DFT results

Task: estimate the r2SCAN molecular dynamics result for the recoil ejection of NH from the surface of β-Si3N4(0001) with 6.0 F and 6.0 NH per nm² (kick 50° from the outward normal at a random open azimuth to the group NH as a whole, which has 2 N-Si bonds to the surface and whose N lies 1.32 Å below the highest atom, 1.50 nm² cell at 0 K, one trajectory after a recoil of 11.63 eV).
Answer: rise of the NH (at 106.51 fs) 3.54 Å